We ran HSE06 on r2SCAN geometries on a Ga atom (bonded to 5 O at 1.84 to 2.25 Å) in non-crystalline Ga-Zn oxide of metal composition Ga:Zn = 5:1 (sample 1, generated by quenching, no defect introduced) (remark: such values missed their lab check; a learned potential made the glass) and found that its C_Q(⁷¹Ga) is 17.4 MHz.